crystal & symmetry & theory & magnetic moment per atom [μ_B/atom] \\
\hline
lithium metaarsenate & C2/c & r²SCAN+rVV10 & 0.00 \\
Na2Ti6O13 & C2/m & HSE06 & 0.00 \\
Ag$_{17}$CuIn$_9$Al$_9$O$_{36}$ & P3m1 & r²SCANh & 0.00 \\
ScIn$_8$Ga$_{16}$Al$_7$O$_{48}$ & C2 & r²SCANh & 0.00 \\
zincblende zinc sulphide & - & r²SCANh & 0.00 \\
OsGa3 & P42/mnm & r²SCAN+rVV10 & 0.00 \\
thallium antimony telluride & R-3m & r²SCANh & 0.00 \\
Hf$_2$TiO$_6$ & P4$_2$/mnm & HSE06 & 0.00 \\
V$_{36}$CrRh$_{17}$C$_{18}$ & P-6m2 & r2SCAN & 0.02 \\
SrMgAg$_2$ & Pnma & r²SCAN+rVV10 & 0.00 \\
Pd2Au5Zn & Pbam & r2SCAN & 0.00 \\
Ca$_{16}$GeMo$_{15}$O$_{48}$ & P-1 & r²SCAN+U & 0.03 \\